DFT results

| Compound | Space group | Theory | Shear modulus [GPa] | Young's modulus [GPa] |
|---|---|---|---|---|
| orthorhombic Ga1 Rh1 Ta1 | Pnma, no. 62 | r2SCAN | 64 | 172 |
| LaCuIn5 | P4/mmm | r2SCAN | 22 | 59 |
| orthorhombic Cd2 Se1 Te2 Zn1 | Imm2, no. 44 | r²SCAN+rVV10 | 17 | 46 |
| Cu24Al7Pb | Imm2 | r2SCAN | 50 | 135 |
| NaTl-type LiIn | - | PBEsol | 12 | 34 |
| S-phase MgCuAl2 | - | r2SCAN | 53 | 132 |
| monoclinic Fe1 Li2 O8 S2 | P21/c, no. 14 | r²SCAN+U | 28 | 71 |
| triclinic Hf6 O35 Sr24 Te1 | P1, no. 1 | r2SCAN | 42 | 107 |
| KMgAs | P4/nmm | r2SCAN | 20 | 49 |
| rhombohedral Ag3 Gd1 Se3 | R-3, no. 148 | r2SCAN | 22 | 56 |
| orthorhombic N6 Ti4 Y1 | Cmcm, no. 63 | r2SCAN | 159 | 391 |
| Y5Pt2 | C2/c | r2SCAN | 19 | 53 |